Pt2HfO6 [Pmn2_1]; r2SCAN, Reuss's bound at 300 K; r2SCAN-calculated K_Reuss at 300 K 221.5 GPa